Crystal; Symmetry; System; Theory; Remark; Result
SnAsTe3; -; P dopant on an As site (P_As) in a sheet, 1 in 7; hybrid DFT (HSE06); doubtful: the cells may differ in a second way, such as a distortion that only some of them made, so their differences needn't come from the stated change; WF 5.06 eV
IrCoNiAl3; Amm2; neutral Al vacancy (V_Al) (next to 6 Al, 2 Co, 2 Ir and 4 Ni), 24-atom cell, from the pure elements; DFT (r2SCAN); -; formation energy E_f 3.01 eV
CdHgZnTe3 (11-20) surface; P3m1; 4.5 Å film; HSE06@PBE; -; E_vac − E_VBM 5.74 eV
Sr2CoO2Br2; I4/mmm; N substituting for O, 1 in 10; r2SCAN+D3(BJ); -; "density of electronic states g(E) within roughly 0.4 eV on either side of the Fermi level 0.062 states/eV per atom; spin polarization around the Fermi energy -18.99 %; total magnetization of the cell 14 μ_B; max. atomic spin moment m_s 2.487 μ_B"
TiTa (001) surface; P4/nmm; 19.3 Å film; vdW-DF3-opt1; -; WF 3.53 eV
ZrNb2MoS8; Pmm2; -; r2SCAN+D3(BJ); -; bulk modulus B 51 GPa
MnFeIr6; P4/mmm; -; PBEsol+DMFT; -; computed bandgap 0.00 eV
NbMoS2Se2; -; P dopant on a S site (P_S) (next to 1 Mo and 2 Nb) in a sheet, 1 in 12; HSEsol; -; density of electronic states g(E) within roughly 0.4 eV on either side of the Fermi level 0.300 states/eV per atom